{"compound": "Zr2TiC3", "space_group": "P-3m1, No. 164", "method": "r2SCAN", "density [g cm⁻³]": 6.09, "ΔE vs. competing phases [meV atom⁻¹]": 56, "cohesive energy [eV atom⁻¹]": 7.42, "DOS at EF [per eV per atom]": 0.13}
{"compound": "TlCu3O4", "space_group": "P4/mmm, No. 123", "method": "r2SCAN+U+rVV10", "density [g cm⁻³]": 7.10, "ΔE vs. competing phases [meV atom⁻¹]": 153}
{"compound": "SmMnO3", "space_group": "Pnma, No. 62", "method": "r2SCAN+U", "density [g cm⁻³]": 7.12, "ΔE vs. competing phases [meV atom⁻¹]": -56}
{"compound": "WNi9Pt2", "space_group": "C2/m", "method": "r2SCAN", "density [g cm⁻³]": 12.99, "ΔE vs. competing phases [meV atom⁻¹]": 25, "cohesive energy [eV atom⁻¹]": 5.17, "DOS at EF [per eV per atom]": 0.92}
{"compound": "KSc2HfTaN5", "space_group": "P63/mmc, No. 194", "method": "r2SCAN+rVV10", "density [g cm⁻³]": 7.55, "ΔE vs. competing phases [meV atom⁻¹]": 32, "cohesive energy [eV atom⁻¹]": 6.61, "DOS at EF [per eV per atom]": 0.04}
{"compound": "TlNi2GeVO7", "space_group": "R-3, No. 148", "method": "r2SCAN+U", "density [g cm⁻³]": 5.91, "ΔE vs. competing phases [meV atom⁻¹]": 29}
{"compound": "LaCo4P12", "space_group": "Im-3", "method": "r2SCAN", "density [g cm⁻³]": 5.22, "ΔE vs. competing phases [meV atom⁻¹]": 103, "cohesive energy [eV atom⁻¹]": 4.30, "DOS at EF [per eV per atom]": 0.51}
{"compound": "Hf3Ni3As4", "space_group": "I-43d, No. 220", "method": "r2SCAN+rVV10", "density [g cm⁻³]": 10.72, "ΔE vs. competing phases [meV atom⁻¹]": -17, "cohesive energy [eV atom⁻¹]": 5.58}